First-principles data

ωB97M-V//ωB97X-D3(BJ) predicts that the reactant-side complex (gas-phase ligand exchange, TiBr₄ + SiH₃N(CH₃)₂ → Ti(N(CH₃)₂)Br₃ + SiH₃Br) (singlet spin state) (remark: not checked against measurements) has a ΔH(298 K) relative to separated reactants of -39.1 kJ/mol. ωB97M-V//ωB97X-D3(BJ) predicts that the reactant complex of the gas-phase reaction SiCl3(CH2CH2CH3) + Si(OH)2(OSiH3)2 → Si(OH)(OSiH3)2(OSiCl2(CH2CH2CH3)) + HCl (singlet; second reactant: a molecular model of a geminal silanol; surface modeled: silica) (remark: not checked against measurements) has a ΔH(298 K) relative to separated reactants of -25.1 kJ/mol. r2SCAN-D4//ωB97X-D3(BJ) gives the product complex of the gas-phase protolysis Ni(CH2CHCH2)Cp + HCl → Ni(CH2CHCH2)Cl + CpH (singlet) (remark: not checked against measurements) a ΔH(298 K) relative to separated reactants of -38.9 kJ/mol. ωB97M-V//ωB97X-D3(BJ) predicts that the reactant-complex minimum on the gas-phase potential energy surface for the addition MoO₂Br₂ + H₂O → MoO(OH)₂Br₂ (singlet spin state) (remark: not checked against measurements) has a ΔH(298 K) relative to separated reactants of -36.1 kJ/mol. PW6B95-D3(BJ)//ωB97X-D3(BJ) gives the product complex (PC) for the ligand exchange MoO₂Br₂(g) + Si₂H₆(g) → MoH(O)₂Br(g) + SiH₃SiH₂Br(g) (singlet spin state) (remark: not checked against measurements) a ΔH(298 K) relative to separated reactants of 29.2 kJ/mol. ωB97M-V//ωB97X-D3(BJ) gives the reactant complex of the gas-phase oxidative addition RhCp(CO) + CH3OH → RhH(CH3O)Cp(CO) (singlet spin state) (remark: not checked against measurements) a ΔH(298 K) relative to separated reactants of -84.7 kJ/mol. PBE0-D3(BJ)//ωB97X-D3(BJ) predicts that an intermediate of the gas-phase ligand exchange Al(CH3)3 + AlI3 → Al(CH3)2I + Al(CH3)I2 (singlet, with both the old and the new bonds) (remark: not checked against measurements) has a ΔH(298 K) relative to separated reactants of -114.6 kJ/mol. PW6B95-D3(BJ)//ωB97X-D3(BJ) gives the product complex (PC) for the ligand exchange TiBr₄(g) + AlCl₃(g) → TiBr₃Cl(g) + AlBrCl₂(g) (singlet spin state) (remark: not checked against measurements) a ΔH(298 K) relative to separated reactants of -59.0 kJ/mol.